DFT results

According to r²SCAN + T-matrix and Boltzmann transport, a vacancy on P's site in zinc-blende InP [F-43m] (charge +3, no free-carrier scattering) (remark: this method missed its lab check on dopants that give free carriers; the defect's scattering is probably a little low; a lower structure may have been missed; this charge state may not be the stable one) has a defect concentration for a 10% reduction in lattice thermal conductivity at 300 K of 5.2e+17 per cm³ and a defect concentration for a 50% reduction in lattice thermal conductivity at 300 K of 1.2e+19 per cm³.
At the HSE06 (partly with r²SCAN force constants) + T-matrix and Boltzmann transport level, P$_\text{Ga}$ in zinc-blende GaAs [F-43m] (defect charge +1, spin moment 1 μ$_{B}$, phonon-electron scattering not included) (remark: the same calculation in r2SCAN missed its lab check on dopants that give free carriers; the defect's scattering is probably a little low; leaves out scattering by the defect's spin or reorientation; from a small supercell, whose images affect the defect strongly) shows a defect concentration for a 10% reduction in lattice thermal conductivity at 300 K of 2.1e+18 per cm³ and a defect concentration for a 50% reduction in lattice thermal conductivity at 300 K of 4.7e+19 per cm³.
According to r²SCAN + T-matrix and Boltzmann transport, interstitial Cu in zinc-blende InAs [F-43m] (charge +1, no free-carrier scattering) (remark: this method missed its lab check on dopants that give free carriers; the defect's scattering is probably a little low; the host's gap nearly or wholly closes in this functional) has a defect concentration for a 10% reduction in lattice thermal conductivity at 300 K of 1.2e+19 per cm³ and a defect concentration for a 50% reduction in lattice thermal conductivity at 300 K of 2.5e+20 per cm³.
According to PBEsol (partly with r²SCAN force constants) + T-matrix and Boltzmann transport, Al on C's site in 3C-SiC [F-43m] (charge +3, 2 unpaired electrons, Al relaxed off the site, like an interstitial beside a vacancy, no free-carrier scattering) (remark: the same calculation in r2SCAN missed its lab check on dopants that give free carriers; the defect's scattering is probably a little low; leaves out scattering by the defect's spin or reorientation; may not be converged in the phonon mesh; from a small supercell, whose images affect the defect strongly) has a defect concentration for a 10% reduction in lattice thermal conductivity at 300 K of 1.4e+18 per cm³ and a defect concentration for a 50% reduction in lattice thermal conductivity at 300 K of 2.9e+19 per cm³.
At the HSE06 (partly with r²SCAN force constants) + T-matrix and Boltzmann transport level, Se on Si's site in diamond cubic Si [Fd-3m] (charge +1, 1 unpaired electron, no free-carrier scattering) (remark: the same calculation in r2SCAN missed its lab check on dopants that give free carriers; leaves out scattering by the defect's spin or reorientation; from a small supercell, whose images affect the defect strongly) shows a defect concentration for a 10% reduction in lattice thermal conductivity at 300 K of 3.6e+18 per cm³ and a defect concentration for a 50% reduction in lattice thermal conductivity at 300 K of 6.9e+19 per cm³.
According to PBEsol (partly with r²SCAN force constants) + T-matrix and Boltzmann transport, O$_\text{Ge}$ in diamond-cubic Ge [Fd-3m] (defect charge -1, 1 unpaired spin, O shifted off its lattice site, akin to an interstitial-vacancy complex, no phonon scattering by electrons or holes) (remark: the same calculation in r2SCAN missed its lab check on dopants that give free carriers; leaves out scattering by the defect's spin or reorientation; from a small supercell, whose images affect the defect strongly; the host's gap nearly or wholly closes in this functional; rough, as an atom is too loosely held to be harmonic; the force constants are rough; sensitive to a small gap between the defect's levels) has a defect concentration for a 10% reduction in lattice thermal conductivity at 300 K of 2.3e+18 per cm³ and a defect concentration for a 50% reduction in lattice thermal conductivity at 300 K of 4.1e+19 per cm³.
At the r²SCAN + T-matrix and Boltzmann transport level, As$_\text{B}$ in zinc-blende BP (neutral charge state) (remark: this method missed its lab check; rough, as its electronic state depends on the k-points) shows a defect concentration for a 10% reduction in lattice thermal conductivity at 300 K of 1.2e+18 per cm³ and a defect concentration for a 50% reduction in lattice thermal conductivity at 300 K of 2.6e+19 per cm³.
According to HSE06 (partly with r²SCAN force constants) + T-matrix and Boltzmann transport, the Zn vacancy in rhombohedral ZnInGaO$_{4}$ [R3m] (modeled as ordered, net charge -2 per defect, ignoring phonon scattering by free carriers, mean over all directions) (remark: the same calculation in r2SCAN missed its lab check on dopants that give free carriers; the defect's scattering is probably a little low; the real, disordered material conducts heat much less well; a lower structure may have been missed; this charge state may not be the stable one) has a defect concentration for a 10% reduction in lattice thermal conductivity at 300 K of 2.6e+19 per cm³ and a defect concentration for a 50% reduction in lattice thermal conductivity at 300 K of 4.6e+20 per cm³.
According to HSE06 (partly with r²SCAN force constants) + T-matrix and Boltzmann transport, Cu$_\text{i}$ in α-Al$_{2}$O$_{3}$ (defects of charge +1, no scattering by free electrons or holes, mean over crystal directions) (remark: the same calculation in r2SCAN missed its lab check on dopants that give free carriers; the defect's scattering is probably a little low) has a defect concentration for a 10% reduction in lattice thermal conductivity at 300 K of 2.9e+19 per cm³ and a defect concentration for a 50% reduction in lattice thermal conductivity at 300 K of 4.5e+20 per cm³.
At the r²SCAN + T-matrix and Boltzmann transport level, Al$_\text{Ga}$ in corundum-type Ga$_{2}$O$_{3}$ (charge state 0, orientational average) (remark: this method missed its lab check) shows a defect concentration for a 10% reduction in lattice thermal conductivity at 300 K of 4.5e+20 per cm³.
At the HSE06 (partly with r²SCAN force constants) + T-matrix and Boltzmann transport level, As on Si's site in β-Si3N4 [P63/m] (charge -1, As relaxed off the site, like an interstitial beside a vacancy, no free-carrier scattering, averaged over directions) (remark: the same calculation in r2SCAN missed its lab check on dopants that give free carriers; the defect's scattering is probably a little low; may not be converged in the phonon mesh; this method makes the pure crystal's conductivity far too high; a defect's relative effect may be much too large) shows a defect concentration for a 10% reduction in lattice thermal conductivity at 300 K of 3.8e+18 per cm³ and a defect concentration for a 50% reduction in lattice thermal conductivity at 300 K of 5.6e+19 per cm³.
According to r²SCAN + T-matrix and Boltzmann transport, La on C's site in C [Fd-3m] (charge +1, no free-carrier scattering) (remark: this method missed its lab check on dopants that give free carriers) has a defect concentration for a 10% reduction in lattice thermal conductivity at 300 K of 8.6e+17 per cm³ and a defect concentration for a 50% reduction in lattice thermal conductivity at 300 K of 1.2e+19 per cm³.